Simulation summary

rhombohedral S2Se2Sn7Te3 (R-3m), biaxial ε∥ = +2.4%, (0001) plane | r²SCAN | volume 29 Å³ per atom